Task: estimate the DLPNO-CCSD(T)/CBS//B3LYP-D4 plus ωB97M-V/SMD solvation result for the solution-phase reaction H3PO4 + B(OH)2(NHSiH3) → SiH3(NH2) + P(O)(OH)2(OB(OH)2) with water as the solvent (1 M in pure H2O, no dissociation, no explicit solvent waters) (remark: checked against only a few measurements).
Answer: G(products) − G(reactants) at 25 °C -8.1 kJ/mol

Q: What does HSE06 on r2SCAN geometries give for an In atom (neighbours O at 2.05, 2.12, 2.18, 2.29, 2.31 and 2.54 Å; nearest metal In at 3.23 Å; 4.47 Å from the defect) at an O vacancy (charge +1; the missing O was bonded to 4 In; nearest metals In at 1.7 Å, In at 2.4 Å, In at 2.5 Å, In at 2.8 Å and Zn at 3.6 Å) in In-Zn-O in the amorphous phase (In:Zn at. ratio 2:1) (remark: not checked against measurements; a learned potential made the glass; it may ionize in a larger cell; this method's Ga and In couplings were 30 to 70% too small in two measured radicals; the isotropic part lacks core polarization; this form is never the stable one in HSE06)?
A: The isotropic ¹¹⁵In HFCC is 61.2 MHz, the principal value of A(¹¹⁵In) with the smallest magnitude is 59.8 MHz, the intermediate-magnitude principal value of the ¹¹⁵In hyperfine tensor is 60.2 MHz and the ¹¹⁵In HFCC (largest-magnitude principal component) is 63.7 MHz.

Q: What does rev-vdW-DF2 give for the reaction Ti(N(CH3)2)2(NH3)(Cp)* → Ti(N(CH3)2)2(Cp)* + NH3* on N/Ti-terminated TiN(100)?
A: The length of the breaking Ti-N bond in the transition state is 2.77 Å, the ν‡ (magnitude of the imaginary frequency, fixed slab) is 93 cm^-1, the net atomic Bader charges summed over the adsorbate in the transition state is -0.24 e and the ΔZPE‡ (forward) is 0.06 eV.

Q: What does r2SCAN+rVV10 give for adsorbed SiF4 on bare Ir(111) (undissociated, 0.98 molecules/nm²) (remark: this method missed its lab check)?
A: The adsorption energy E_ads (negative = exothermic) is -0.35 eV.

Q: What does PBE0-D3(BJ)//ωB97X-D3(BJ) give for dissociative electron ionisation of an isolated Mo(C6H6)(CO)3 molecule into Mo(C6H6)(CO)2⁺, neutral CO and 2 outgoing electrons (remark: not checked against measurements)?
A: The 0 K thermochemical threshold energy is 9.22 eV.

Task: estimate the r²SCAN result for an O atom (bonded to 1 In, 2 Ga and 1 Zn; 3.17 Å from the defect) at an O vacancy holding one H (charge +1; as H on metal; the missing O was bonded to 2 In and 2 Ga; nearest metals In at 2.0 Å, Ga at 2.3 Å, In at 2.3 Å, Ga at 2.4 Å and In at 2.9 Å) in amorphous mixed oxide of indium, gallium and zinc in the atomic proportions 3:2:1 (remark: such values missed their lab check; a learned potential made the glass).
Answer: ¹⁷O quadrupole coupling C_Q (eQV_zz/h) 3.45 MHz and EFG tensor asymmetry 0.31

Q: What does r²SCAN give for interstitial carbon at the commensurate interface between tetragonal-phase WSi2(110) and silicon-terminated 3C-SiC(111) (areal solute density 1/0.71 nm⁻², commensurate 4:9 surface cells, θ = 0.2°, ε(SiC) = -1.7%, -2.5%) (remark: this method missed its lab check; an idealized interface, with no sites tried inside the SiC; includes a transfer of charge that parted faces wouldn't have)?
A: The ΔW_sep per solute atom (Rice-Wang), solute on the SiC fracture surface, negative for embrittlement is 0.17 eV and the solute effect on work of separation, ΔW_sep per unit area, solute on the SiC cleavage surface is 0.04 J/m2.

Task: estimate the rev-vdW-DF2 result for the Mo(CH3)Cl adsorbate on Mo(321).
Answer: shortest adsorbate-surface Mo-Mo bond length 2.41 Å, shortest C-Mo distance (adsorbate C, surface Mo) 2.33 Å, shortest Cl-Mo distance (adsorbate Cl, surface Mo) 2.55 Å, length of the Mo–C bond in the adsorbed state 2.48 Å, longest C-H bond length in the adsorbate 1.13 Å and length of the Mo–Cl bond in the adsorbed state 2.46 Å

Q: What does ωB97M-V//ωB97X-D3(BJ) give for gaseous BiH2⁺ (cation of: bismuth dihydride)?
A: The ground-state 2S + 1 value is 1.

Task: estimate the r2SCAN+rVV10 result for a 5-layer stack of WSe2 in AbA BaB CbC BcB CbC stacking (sites lettered from the bottom, anions in capitals) (remark: not checked against measurements).
Answer: mean on-site electrostatic potential of layer 5 with respect to that of layer 4 (layers labeled from the bottom) -7.2 mV and Δne transferred upwards from layer 4 to layer 5 0.10 ×10¹² cm⁻²

Q: What does harmonic transition-state theory on r2SCAN+rVV10//rev-vdW-DF2 give for the reaction Al(EtCp)Cl* → Al(EtCp)* + Cl* on Al/Ir-terminated IrAl(110) (remark: the same calculation in rev-vdW-DF2 missed its lab check on barriers)?
A: The log10 of the forward rate constant in s⁻¹ at 200 °C is -2.1, the log10 of the forward rate constant in s⁻¹ at 300 °C is 0.4, the log10 of the forward rate constant in s⁻¹ at 400 °C is 2.1 and the log10 kb (s⁻¹ per site, unit coverages) at 300 °C is 6.1.

Task: estimate the ωB97X-D3(BJ) result for the gas-phase reaction Si(CH3)3(NHSi(CH3)3) + cyclo[CH2SiH2CH2SiH2] → Si(CH3)3(CH2SiH2CH2SiH2NHSi(CH3)3) (second reactant: a molecular model of a carbosilane ring of two Si; surface modeled: a low-k organosilicate).
Answer: S(products) − S(reactants) at 298 K and 1 bar -170.0 J/(mol K) and reaction zero-point energy change ΔE_ZPE 8.2 kJ/mol

Task: estimate the ωB97M-V//ωB97X-D3(BJ) result for gaseous ZnCl(hfac) (name: chloro(hexafluoroacetylacetonato)zinc).
Answer: E(cation, optimized) − E(cation, neutral geometry) -0.46 eV and anion relaxation energy (E_relaxed − E_neutral geometry) -0.46 eV

Task: estimate the ωB97M-V//ωB97X-D3(BJ) result for the capture of a free electron by vapor-phase La(NH2)3 with dissociation to La(NH2)2⁻ + NH2 (remark: not checked against measurements).
Answer: 0 K thermochemical threshold energy 3.48 eV

Q: What does r2SCAN + SOC + Boltzmann transport with a constant mean free path give for Ca4Ni4Ge3 (space group Cmcm) (r²SCAN geometry, a < b < c setting) (remark: the same calculation in r2SCAN missed its lab check; so anisotropic that a polycrystal's value can lie far from the mean)?
A: The apparent charge-carrier density from the modulus of the mean Hall constant at 295 K is 1.02 ×10²² cm⁻³ and the Hall-effect mobility at 295 K per nm of carrier mean free path is 2.82 cm2/V·s.

Task: estimate the PBEsol ΔSCF on r2SCAN geometries result for a Hf atom (bonded to 6 O at 1.98 to 2.40 Å and 1 N at 2.51 Å; 3.7 Å from the defect's centre; 2.7 Å into the monoclinic HfO2(010) from the electrode's outer plane) at Ti on Hf's site (3.3 Å into the monoclinic HfO2(010) from the electrode's outer plane) in a stack of TiN(001)/HfO2(010)/TiN(001) heterostructure with HfO2 in the monoclinic phase (remark: atoms' shifts narrowly missed their lab check; one small model of the interface; the stack has a lower, rebuilt form; includes a wider rearrangement of the stack; a final state screened by an electron from the metal, up to 1 eV under the poorly screened one; the oxide's binding energies are probably too high).
Answer: Hf 4f core-level shift relative to the free HfF4 molecule (solid BE from EF, molecular BE from E_vac) -8.04 eV